- TiO2(010) surface [Pnma], 7.5 Å thick film: SevenNet-l3i5 (machine-learned potential) E_surf 0.4 J/m^2 [measured: TiO2 (rutile, P42/mnm): mean surface energy 2.2 J/m² (surface enthalpy)]
- NiCuSe2S2(110) surface [P2/m], 11.6 Å thick film: DFT-LDA theoretical VBM–CBM gap 0.0 eV
- InGa2P3 [I-4m2], germanium atom occupying a gallium lattice site, 1-in-10 replacement: GGA-PBE (remark: doubtful: it includes the strain energy of another functional's geometry) substitutional energy 1.6 eV
- ZnZrO3(11-20) surface [R3c], 5.3 Å thick film: revPBE VBM depth below vacuum 6.2 eV
- ordered Ge0.1Si0.9 [R3m]: PET-OMAD-S (machine-learned potential) G_Hill 49.52 GPa, Young's modulus (Voigt–Reuss–Hill average) 124.5 GPa, elastic tensor component C11 158.8 GPa, elastic tensor component C12 53.23 GPa, elastic tensor component C13 44.57 GPa, elastic tensor component C33 167.6 GPa
- SnS2, 2D sheet: PBE+D3(BJ) theoretical largest energy gap near the Fermi level 1.581 eV, theoretical energy gap between occupied and unoccupied states 1.581 eV
- AlB3P4 [P-43m], neutral native phosphorus interstitial, 32 atoms/cell: PBE+D3(BJ) net spin magnetic moment per cell 1 Bohr magnetons, highest spin moment of any atom 0.245 Bohr magnetons
- HfGeSi4N8 [Pm]: GFN1-xTB (tight binding) G_Hill 41.25 GPa, Young's modulus (Voigt–Reuss–Hill average) 111.6 GPa, highest Gamma-point phonon wavenumber of the calculated cell 983.2 cm⁻¹, ν_VRH 0.352, longitudinal sound speed in the polycrystalline material 6.251 km/s, S-wave velocity of the polycrystalline material 2.985 km/s
- In2ScAlO6 [R3]: BLYP enthalpy of formation -2.4 eV atom⁻¹
- Pb4Hf2ZrSnO12 [Amm2]: SevenNet-0 (machine-learned potential) cell volume per atom 15 A^3/atom
- ordered Ga0.75Al0.25Sb [R3m], neutral vacancy on the antimony sublattice (site 4 of 4), 32 atoms per supercell, pure elements as reference: DFT-LDA E_form 2.9 eV
- Fe5Ni2 [C2/m]: EAM (force field) wavenumber of the lowest-lying optical phonon at the Brillouin zone centre (negative if imaginary) 106.2 cm⁻¹
- Nb2V2CN3 [Imm2], neutral N vacancy (next to 3 Nb and 3 V), 32-atom cell: GGA-PBEsol (remark: doubtful) electronic density of states near the Fermi level (within about 0.4 eV) 0.441 states/eV per atom
- Sn2Si2Ge3C(010) surface [Cm], 9.7 Å thick film: r²SCAN vacuum work function 4.6 eV
- RbAsF6(11-20) surface [R-3], 3.8 Å thick film: LAK VBM depth below vacuum 9.8 eV
- wurtzite InAs [P63mc], (11-20) surface, 8.7 Å film: DFT-LDA (remark: doubtful: it includes the strain energy of another functional's geometry) E_surf 0.6 J/m^2 [measured: InAs (F-43m): surface energy 0.43 J/m² (single crystal, (110) face, indentation)]
- HfW2TiO8 [Cmmm]: revPBE theoretical VBM–CBM gap 0.0 eV
- Al2NP(11-20) surface [R3m], 6.9 Å thick film: PET-OMat-S (machine-learned potential) E_surf 0.5 J/m^2
- ordered Hf0.5Ti0.5O2(100) surface [I-4m2], 7.8 Å thick film: r²SCAN ⟨d_NN⟩ 1.902 Å, z_max − z_min of the slab's atomic positions 6.559 Å, minimum nearest-neighbour distance 1.762 Å
- VTaC2, (11-20) thin film, approximately 9 Å thick, {110} in cubic notation, with molybdenum replacing the outermost vanadium: WC vacuum work function 4.2 eV
- MgCdZn4O6 [P1], aluminum atom occupying a zinc lattice site (site 4 of 4), 1-in-8 replacement: GGA-PBEsol unit cell dimension a 3.271 Å, lattice parameter b 5.277 Å, lattice constant c 8.776 Å, average bond length at the dopant site (4 nearest neighbors) 1.818 Å, atomic volume change ΔΩ/Ω_0 -0.222 %
- Nb3AlCN3 [Pmm2]: MACE-MPA-0 (machine-learned potential) enthalpy of formation -0.8 eV atom⁻¹
- GeSn3Si2N8 [Pm]: PET-OMAD-S (machine-learned potential) (remark: doubtful: the cell and its end members may not have kept one structure) alloy formation enthalpy from the Pm parent compounds GeSi5N8 and GeSn5N8 65.65 meV/atom
- NbMoSe2S2 [P3m1], neutral vacancy on the sulfur sublattice (next to 3 Nb), 24 atoms per supercell, pure elements as reference: GGA-PBE (remark: doubtful: it includes the strain energy of another functional's geometry) E_form 2.5 eV
- TiNiGe [Pnma], neutral hydrogen in an interstitial position, 24 atoms/cell: GGA-PBEsol largest host-atom relaxation distance 0.088 Å
- WReS2Se2 [Pm]: vdW-DF theoretical VBM–CBM gap 0.0 eV
- HfZr2Si3O12 [P2]: GGA-PBEsol (remark: doubtful) electron effective mass 0.62 m_0
- Al6Co2Ni [P-31m]: MEAM (force field) (remark: doubtful: it relaxed to a cell whose proportions differ from the given one's by over 8%) cell volume per atom 14 A^3/atom
- L12 Pd3Au [Pm-3m]: PET-OMat-S (machine-learned potential) G_Hill 38.00 GPa, Young's modulus (Voigt–Reuss–Hill average) 105.7 GPa, alloy formation energy referenced to the Fm-3m phases of palladium and gold -65.62 meV/atom, ν_VRH 0.391, longitudinal sound speed in the polycrystalline material 3.969 km/s, S-wave velocity of the polycrystalline material 1.680 km/s
- ordered ZnTe0.5Se0.5 [P-4m2]: GGA-PBE unit cell dimension a 4.220 Å, lattice constant c 5.949 Å, D_calc 5.287 g/cc, ⟨d_NN⟩ 2.553 Å, average distance between Zn and its 4 nearest neighbours 2.583 Å
- MoSSe [P-3m1], 2D sheet, 1 layer thick: GGA-PBE (remark: doubtful) CBM depth below vacuum 4.4 eV
- Ti2CN(10-10) surface [P-3m1], 10.4 Å thick film: RPBE electronic density of states near the Fermi level (within about 0.2 eV) 0.567 states/eV per atom